DFT results

compound & space group & theory & electron effective mass m* [m0] \\
\hline
hexagonal MnScO$_{3}$ & - & r²SCAN+U & 1.20 \\
TlCrF$_{4}$ & No. 15 & r²SCAN+U & 1.70 \\
C$_{8}$H$_{18}$Cl$_{2}$N$_{2}$O$_{2}$Zn & No. 2 & r²SCAN+rVV10 & 1.70 \\
Rb$_{3}$Mn$_{2}$Cl$_{4}$F$_{3}$ & No. 44 & r²SCAN+U & 0.46 \\
PdF$_{2}$ & No. 14 & DFT (r2SCAN) & 6.80 \\
CsBaZnBr$_{5}$ & No. 15 & r²SCAN+rVV10 & 0.44 \\
RbNa3Pa4S12 & Im-3 & r²SCAN+rVV10 & 6.40 \\
FrSc(CO$_{3}$)$_{2}$ & No. 15 & DFT (r2SCAN) & 1.10 \\
La$_{2}$MgNbO$_{6}$ & No. 14 & DFT (r2SCAN) & 5.00 \\
Ra$_{2}$LuNpO$_{6}$ & No. 225 & DFT (r2SCAN) & 28.00 \\
BaAl$_{2}$O$_{4}$ & No. 19 & DFT (r2SCAN) & 0.47 \\
RbAcSnS$_{4}$ & No. 11 & r²SCAN+rVV10 & 0.78 \\
Pr$_{2}$NpO$_{6}$ & No. 58 & DFT (r2SCAN) & 8.40 \\
SmZn$_{3}$P$_{3}$ & No. 194 & DFT (r2SCAN) & 0.47 \\
C$_{8}$H$_{3}$Cl$_{2}$FN$_{2}$ & No. 14 & r²SCAN+rVV10 & 11.00 \\
CrP5O15 & Pc & r²SCAN+U+rVV10 & 34.00 \\